Calculated properties

r2SCAN with a full core hole run on underdense amorphous InGaZnO4 of density 5.53 g/cm³, O atom (neighbours In at 2.10 Å (which has 5 O), In at 2.17 Å (5 O), In at 2.26 Å (6 O), In at 2.35 Å (6 O); 2.31 Å from the defect) at an O vacancy (charge +2; the missing O was bonded to 2 In and 2 Ga; nearest metals In at 2.3 Å, Ga at 2.5 Å, In at 2.6 Å, Ga at 3.0 Å and Ga at 3.3 Å), smeared by 1 eV, energy axis anchored to the peak position measured for ZnO (remark: such values missed their lab check; a learned potential made the glass) finished: X-ray absorption onset E_onset at the O K edge (0.25 Mb criterion) = 531.73 eV, centre of gravity of the oxygen K-edge X-ray absorption spectrum over 528–548 eV = 537.81 eV, 1st peak energy in O K-XANES (of 2 peaks) = 533.1 eV, O K-edge XAS peak position (peak 2 of 2) = 538.2 eV
r2SCAN with a full core hole run on amorphous mixed oxide of indium, gallium and zinc in the atomic proportions 1:4:1, O atom (of a hydroxyl; neighbours Ga at 1.91 Å (which has 5 O), In at 2.22 Å (5 O), Ga at 2.30 Å (5 O); H at 1.022 Å; 1.02 Å from the defect) at interstitial H (charge +1; as a hydroxyl; nearest metals Ga at 2.3 Å, In at 2.5 Å, In at 2.5 Å, Ga at 2.6 Å and Ga at 2.8 Å), smeared by 1 eV, energy axis anchored to the peak position measured for ZnO (remark: such values missed their lab check; a learned potential made the glass) finished: X-ray absorption onset E_onset at the O K edge (0.25 Mb criterion) = 533.74 eV, centre of gravity of the oxygen K-edge X-ray absorption spectrum over 528–548 eV = 539.49 eV, 1st peak energy in O K-XANES (of 3 peaks) = 535.2 eV, O K-edge XAS peak position (peak 2 of 3) = 539.7 eV, energy of the 3rd of 3 peaks in the O K-edge XAS spectrum = 545.2 eV